Calculations on Re/Si(100)-p(2×2) (single adatom, clean surface with buckled dimers) (including any reaction with the surface) with HSE06+D3(BJ)//r2SCAN+rVV10 (remark: the same calculation in r2SCAN+rVV10 missed its lab check; an atom lies within the surface; it reacts with the surface, and a lower structure may well be missing) yield an E$_{b}$ = E$_{slab}$ + E$_{atom}$ − E$_{slab}$+atom of 7.05 eV.